RbKMgH4 (I4mm, no. 107), neutral rubidium antisite on the potassium site, 63-atom cell, from the pure elements
functional: PET-OMat-S (machine-learned potential)
formation enthalpy: 0.07 eV